formula	case	functional	remark	segregation energy at the preferred site with respect to the substitutional position in bulk Ru (negative = exothermic) [eV]
V at the (11-22)[1-100] symmetric tilt grain boundary in hcp Ru	one solute atom per 0.95 nm²	RPBE	the same calculation in r2SCAN missed its lab check	-0.09